Computed values

1. ordered Zr<sub>0.5</sub>Ti<sub>3.5</sub>AuAg (I4mm), +1.5% biaxial strain in the (001) plane: vdW-DF-cx calculated band gap 0.00 eV
2. EuHCl (P4/nmm), -1% uniaxial strain along [110]: PBEsol volume 17.3 Å³ per atom
3. ordered Pd<sub>5</sub>Al<sub>0.5</sub>Ga<sub>0.5</sub>As (I4/mmm): r2SCAN formation energy -0.56 eV per atom
4. Y<sub>4</sub>GeBiSe<sub>2</sub> (P2/m): GAM density of states within about 0.4 eV of the Fermi level 0.307 states/eV per atom